When Au2GeP2 (C2/m) is calculated with r²SCAN (remark: metallic, and in good metals electrons carry most of the heat), the bulk over shear modulus is 4.35, the longitudinal sound speed is 3.67 km/s, the transverse sound speed is 1.54 km/s, the mean sound speed is 1.74 km/s, the Debye temperature is 193 K and the minimum lattice thermal conductivity is 0.52 W/(m K).